Computed values

gaseous Sb(tBu)Cl2, name: (tert-butyl)dichloroantimony by binary-encounter-Bethe (BEB) theory on Hartree-Fock orbitals with an ωB97M-V threshold (remark: not checked against measurements) → total electron-impact ionization cross section at 10 eV 0.210 Å², total electron-impact ionization cross section at 12 eV 0.677 Å², total electron-impact ionization cross section at 15 eV 2.68 Å², total electron-impact ionization cross section at 20 eV 7.46 Å², total electron-impact ionization cross section at 30 eV 14.2 Å², total electron-impact ionization cross section at 50 eV 19.6 Å²
F on O's site in amorphous InGaZnO4 (cooled at 270 K/ps), at an O site originally bonded to Zn at 1.89 Å, Zn at 1.95 Å, Zn at 2.10 Å, In at 2.17 Å by HSE06 (relaxed in HSE06) (remark: a learned potential made the glass; not checked against measurements; one site in one model) → Fermi level, counted upwards from the conduction band minimum, at which the ion takes two electrons and parts into a neutral O vacancy and a distant ion (charge +1) 0.36 eV
polar orthorhombic Hf0.5Zr0.5O2 whose cation sites are 6.25% La and 3.12% Ce, with 1.56% of the O sites vacant to compensate, mechanically free, single SQS configuration Zr15Hf14La2CeO63, uniform polarization flip, spacer layers turn polar and polar layers turn into spacers by PBEsol (remark: the same calculation in r2SCAN+rVV10 missed its lab check; real films switch at far lower fields) → intrinsic coercive field from max. dE/dP along the path, forward switching 8.8 MV/cm, backward-switching intrinsic Ec, from the steepest gradient of the energy–polarization path 7.6 MV/cm
Bi monomer on Pd(100) by PBEsol (remark: the same calculation in r2SCAN+rVV10 missed its lab check on metal adatoms) → adsorption energy referenced to the isolated gas-phase atom (negative if bound) -5.251 eV
HfO2 in Pca21, F on O's site next to La on Hf's site, charge -1, spin 1/2, on the O site with 3 Hf at a mean 2.10 Å, about C1 symmetry, nucleus: Hf with 7 O at 2.03 to 2.26 Å, 5.74 Å from the atom with the most spin by DD-PBE0 on HSE06 geometries (remark: this charge is never the stable one; the electron may be partly the host's own) → atomic spin population (Voronoi partitioning) 0.004 electrons
Si(110) with adsorbed H covering the rest of the surface, gain peak (mostly the Si-H stretch of SiH bonded to Ge and two Si) in the infrared difference spectrum (after less before, reacting groups only, field normal to the surface, 20 cm-1 line width) of the step SiH3CH3(g) → SiH2CH3* + H* (at two bonded surface atoms (bare Ge and bare Ge)), simulation cell of 1.3 nm² by r²SCAN+rVV10 (remark: the product may have lower forms) → harmonic vibrational frequency 2149 cm⁻¹
solid Zr(C11H19O2)4 (C11H19O2 has SMILES CC(C)C(=O)C=C([O-])CC(C)(C)C), molecular crystal, space group C2/c, 2 formula units per primitive cell, hypothetical packing copied from the Hf analogue by r²SCAN-D4//rev-vdW-DF2 (remark: the same calculation in rev-vdW-DF2 missed its lab check on differences between like compounds) → sublimation energy at 0 K without ZPE 170.0 kJ mol⁻¹, enthalpy change on sublimation at 298 K 168.0 kJ mol⁻¹, D4 London dispersion contribution to the sublimation energy (no vibrations) 131.8 kJ mol⁻¹
beta-Ga2O3 in C2/m, Zr on Ga's site next to a vacancy of Ga, on the Ga site with 4 O neighbours at a mean 1.84 Å and the Ga site with 6 O neighbours at a mean 2.00 Å, net spin 1 μB at charge -1 and 0 μB at charge -2, in a metastable form at charge -1 and -2 by DD-r²SCAN (remark: one charge is never the lowest (negative U); the host also self-traps holes; from an extrapolated curve; such barriers missed their lab check, and real ones can be far lower) → classical h⁺ capture barrier (CCD curve crossing, q_initial = -2) 0.59 eV
AlAs (F-43m) with Ge on 1.56% of the Al sites (3.4×10²⁰ cm⁻³), periodic array of neutral dopants, at the undoped r2SCAN lattice, no spin-orbit coupling by r2SCAN (remark: not checked against measurements) → theoretical change in Eg with doping (host-like valence edge to host-like conduction edge) -0.004 eV
Ga/1T-ZrS2 monolayer (single adatom) by rev-vdW-DF2 (remark: the same calculation in r2SCAN+rVV10 missed its lab check on metal adatoms) → adsorption energy referenced to the isolated gas-phase atom (negative if bound) -2.591 eV
wurtzite ZnO with substitutional Na on 8.33% of cations, charge-compensated by O vacancies on 4.17% of the O sublattice, 0 GPa, one Zn44Na4O46 quasirandom supercell, spatially uniform +P to −P switching through P6_3/mmc by LDA (remark: the same calculation in r2SCAN+rVV10 missed its lab check; real films switch at far lower fields) → intrinsic coercive field from max. dE/dP along the path, forward switching 17.8 MV/cm, backward-switching intrinsic Ec, from the steepest gradient of the energy–polarization path 18.1 MV/cm
clean (001) face of TiSi2 in the C54 structure, C atom (bonded to 3 H and N; one of 4 alike) of intact adsorbed Hf(NEtMe)4, adsorbed at an areal density of 0.64/nm² by RPBE ΔSCF on r²SCAN+rVV10 geometries (remark: its lab check passed, but had no case like this; the thin slab distorts; the surface is metastable, as it has a lower form) → binding energy of the C 1s photoemission line (zero at the Fermi level, calibrated using one measured line) 285.54 eV
SiH3SiH2 adsorbed on Si-terminated IrSi(011) (axes b < a < c) precovered with 4.4 PF3 per nm², 1.57 nm² cell by RPBE//rev-vdW-DF2 (remark: the same calculation in rev-vdW-DF2 missed its lab check on clean surfaces; the surface itself rearranges; a bond is so stretched that an adsorbate may be little more than its pieces; an adsorbate has partly split) → coverage-induced change in adsorption energy from the clean surface (positive if weaker) 2.48 eV
N_O defect near the Al2O3-on-GaN(0001) interface, interface 1, GaN (0001) (Ga face)/amorphous Al2O3, d = 4.7 Å into the Al2O3, site bonded to 3 Al atoms by HSE06 (remark: one site in one model) → total spin moment in charge state 0 1 μ_B, closest-neighbor bond length of the N atom, to Al, charge state 0 1.842 Å, q_IAO(N), charge state 0 -0.77 e, largest atomic Hirshfeld spin population, on N, charge state 0 0.74 μ_B
hexagonal lanthanum oxide, complex of a Hf-on-La substitution and a H interstitial, charge -1, spin 1/2, about Cs symmetry, nucleus: La with 7 O at 2.39 to 2.93 Å, with the most spin, mean of 2 alike by r²SCAN on HSE06 geometries (remark: hardly checked against measurements for such a metal; a lower, rearranged state exists; the cell is far too small for this state; the orbital term is left out, and may be large; the isotropic part lacks core polarization) → ¹³⁹La Fermi contact hyperfine coupling 24.8 MHz, b(¹³⁹La) (A∥ = a_iso + 2b) 8.20 MHz
hexagonal ruthenium in P63/mmc, Mn_Ru-O_i pair, pair at 1.80 Å in a cell of 96 lattice sites, no bridging host atoms, 3 Ru in the first shell of O by r2SCAN (remark: the functionals find different magnetic states) → atomic magnetic moment of manganese 2.78 μ_B, atomic magnetic moment of oxygen 0.02 μ_B
deprotonation of [Co(C4H5O6)(H2O)4]²⁺ in water to give [Co(C4H4O6)(H2O)4]⁺ and H⁺, ligand, in any protonation state: L-tartrate by ωB97M-V/C-PCM//B3LYP-D4 with no outer waters and a literature proton hydration energy (remark: the same calculation in ωB97M-V/SMD missed its lab check) → pK_a at 25 °C -15.7
transformation of H2O2 plus ZrF3(NH2) into NH3 plus ZrF3(OOH) under aqueous conditions, 1 M undissociated species in pure water, implicit solvent only by LC-ωPBE-D3(BJ)/SMD//B3LYP-D4 (remark: checked against only a few measurements) → G(products) − G(reactants) at 25 °C -71.6 kJ mol⁻¹
InP in F-43m, ordered alloy with Ga on 1 of 8 In sites, neutral In7GaP8 cell of symmetry F-43m, in tension along [111], other stresses relaxed by PBEsol → true stress at 1% tensile strain 1.11 GPa, true stress at 2.5% tensile strain 2.74 GPa, true stress at 5% tensile strain 5.38 GPa, true stress at 7.5% tensile strain 7.78 GPa, true stress at 10% tensile strain 9.82 GPa, true stress at 12.5% tensile strain 11.4 GPa
α-cristobalite SiO2(101) with 4.9 single silanols per nm², band of the Hf-O stretch of OH bonded to Hf (mixed with the bend of OH bonded to Hf; the 3rd highest in wavenumber of 3 such; 2 modes per cell) at the reacting site before the step Hf-O-H* + SiH(NMe2)3 → Hf-O-SiH(NMe2)2* + HNMe2 (earlier: HfCl4 binds at O-H and loses Cl as HCl, then H2O replaces the grafted group's Cl with OH, releasing HCl (three times)), 1.6 nm² cell by r²SCAN+rVV10 (remark: not checked against measurements) → infrared band strength per cell for out-of-plane polarisation 14 km/mol
reaction Al(CH3CH(CH2)CH3)(hfac)* → Al(CH3CH(CH2)CH3)* + hfac* on Al/Cu-terminated η2-CuAl(001) (axes b < c < a), hfac: hexafluoroacetylacetonate by rev-vdW-DF2 (remark: a lower path, on which other bonds change too, may exist; further bonds break past the saddle) → length of the breaking Al-O bond in the transition state 3.28 Å, TS imaginary mode frequency with a frozen slab (absolute value) 65 cm⁻¹, q_Bader(ads) at the TS -1.70 e, zero-point vibrational energy correction to the forward reaction barrier -0.06 eV
Cl on the Si site at the tetragonal MoSi2(110)/TiN(001) coincidence interface, substitutional on Si (1.3 Å from the interface plane, one solute per 1.06 nm²), 6:12 commensurate cells, misorientation 1.7°, TiN strains 2.7% and -3.8% by r2SCAN (remark: not checked against measurements; an idealized interface, with no sites tried inside the TiN) → segregation energy E_seg (zero: solute substituting in bulk MoSi2, negative: bound) -2.34 eV
wurtzite gallium nitride in P63mc, complex of a Ca-on-Ga substitution and a Cd-on-Ga substitution, charge +1, spin 3/2, about C1 symmetry, nucleus: Ca with 4 N at 2.19 to 2.26 Å, part of the defect, 2.26 Å from the atom with the most spin by DD-PBE0 on HSE06 geometries (remark: a state with opposed spins is lower; the ground state is unsure) → quadrupole coupling constant e²qQ/h of ⁴³Ca -2.70 MHz, atomic spin population (Voronoi partitioning) 0.067 electrons
H interstitial in amorphous In-Sn-Zn-O (In:Sn:Zn = 3:1:2), number of atoms: 145, sample index: 6 by HSE06 (relaxed in HSE06) + transition-state theory with r²SCAN prefactors (remark: a learned potential made the glass; the activation energy is too high, to judge by measurements on In-Ga-Zn oxides) → Ea(D) of the defect (q = +1, 100–400 °C) 1.10 eV, Arrhenius pre-exponential of the diffusivity as log10(D0 in cm²/s), q = +1, T = 100–400 °C -1.3